Calculated properties

With r²SCAN+rVV10 with HSE06 band edges, we obtain for the SrGd2O4 (100)/Y2Ge2O7 (100) heterointerface (remark: 4f levels left out) a VBO (SrGd2O4 relative to Y2Ge2O7) of 2.30 eV and a CBO (SrGd2O4 relative to Y2Ge2O7) of 1.56 eV.
Calculations on Al2BiSb (I-42d) with r²SCAN+rVV10 yield a formation energy per atom of -0.1 eV atom⁻¹.
With r²SCAN+rVV10, we obtain for the TiSi2 (010) (Cmcm)/AlGaAs2 (001) [zincblende (100)] interface a closest atomic contact across the interface of 2.53 angstrom and an interface dipole Δ of -0.696 eV.
Calculations on the Pd (110)/LaOS (110) interface with r²SCAN+rVV10 (remark: this method failed a lab check: work of separation) yield a work of separation (WoS) of 1.73 J m-2.
Calculations on a Ni (111) contact to single-layer α-In2Se3 (octahedral In down) with r²SCAN+rVV10 with HSE06 band edges (remark: the sheet didn't stay whole; this method failed a lab check: a barrier's change between two contacts, against spectra) yield an electron injection barrier of -0.292 eV and a hole injection barrier of 1.83 eV.
Calculations on the TaS2 (0001)/Cu2HgGeS4 (001) interface with r²SCAN+rVV10 yield a closest atomic contact across the interface of 2.25 angstrom and an interface dipole Δ of 1.00 eV.
Calculations on P21/c MoO2(010) on R-3m LiRhO2(10-14) with r²SCAN+rVV10 with HSE06 band edges (remark: this method failed a lab check: a barrier's change between two metals on one substrate) yield an electron injection barrier of 2.24 eV and a hole injection barrier of 1.14 eV.
Calculations on Pnma PdGe(101) on Fm-3m Cu(100), fit 2 with r²SCAN+rVV10 yield a work of separation (WoS) of 2.75 J m-2, a closest atomic contact across the interface of 2.39 angstrom and a contact potential across the interface of 0.123 eV.
With r2SCAN, we obtain for ZrIn3 (I4/mmm) a compression modulus of 85 GPa.
With r²SCAN+rVV10, we obtain for the SrMg2Bi2 (0001)/Cs2S3 (110) interface a work of separation (WoS) of 0.374 J m-2, a closest atomic contact across the interface of 2.50 angstrom and an interface dipole Δ of 1.10 eV.
Calculations on the BiBrTe/GeH vdW heterojunction with r²SCAN+rVV10 yield an interlayer binding energy of 8.04 meV/Å², a d_interlayer of 2.83 angstrom and an interface dipole Δ of -0.0151 eV.
With r²SCAN+rVV10 with HSE06 band edges, we obtain for the SnNb2O6 (100)/Sr2Sn (100) heterointerface a VBO (SnNb2O6 relative to Sr2Sn) of -1.87 eV and a CBO (SnNb2O6 relative to Sr2Sn) of 0.0802 eV.
With r²SCAN+rVV10, we obtain for the Sb (0001)/Ba3V2O8 (0001) interface a closest atomic contact across the interface of 3.59 angstrom and an interface dipole Δ of 0.555 eV.
With r²SCAN+rVV10, we obtain for P6/mmm CoSn(10-10) on Pnma NiSi(011) a work of separation (WoS) of 3.05 J m-2, a closest atomic contact across the interface of 2.09 angstrom and a contact potential across the interface of -0.353 eV.
Calculations on FeNb on amorphous HfO2 with r2SCAN (remark: a learned potential made the glass; this method failed a lab check: effective work function on HfO₂) yield an effective gate work function φm,eff of 3.72 eV.
Calculations on the Ta5Si3 (110)/TeO2 (110) interface with r²SCAN+rVV10 (remark: this method failed a lab check: work of separation) yield a work of separation (WoS) of 3.89 J m-2.
With r²SCAN+rVV10, we obtain for the CrSb (10-11)/PtS (100) interface a closest atomic contact across the interface of 2.33 angstrom and an interface dipole Δ of -1.03 eV.
Calculations on the GaAs (110)/SrTiO3 (110) interface, fit 4 with r²SCAN+rVV10 yield a work of separation (WoS) of 0.534 J m-2, a closest atomic contact across the interface of 1.81 angstrom and an interface dipole Δ of 0.0988 eV.
Calculations on the TlBiTe2 (0001)/WSe2 (0001) interface with r²SCAN+rVV10 yield a work of separation (WoS) of 0.244 J m-2, a closest atomic contact across the interface of 3.35 angstrom and an interface dipole Δ of -0.167 eV.
Calculations on the Cu3Al (100)/Ti2InN (0001) interface with r²SCAN+rVV10 yield a work of separation (WoS) of 4.19 J m-2, a closest atomic contact across the interface of 2.49 angstrom and a contact potential across the interface of 0.0222 eV.
Calculations on Pmmn CuTe(001) on I41/amd BaCu2O2(112) with r²SCAN+rVV10 (remark: this method failed a lab check: work of separation) yield a work of separation (WoS) of 0.345 J m-2.
Calculations on the SrFI/In2Se3-tet vdW heterojunction with r²SCAN+rVV10 with HSE06 band edges yield a CBO (SrFI relative to In2Se3-tet) of 2.20 eV.
Calculations on the LuRh2 (111)/CaAl4O7 (100) interface with r²SCAN+rVV10 (remark: this method failed a lab check: work of separation) yield a work of separation (WoS) of 1.98 J m-2.
With r²SCAN+rVV10 with HSE06 band edges, we obtain for InSe (0001) (P6_3/mmc) covered by RuAl (100) (remark: this method failed a lab check: a barrier's change between two metals on one substrate) an electron injection barrier of 0.542 eV and a hole injection barrier of 0.580 eV.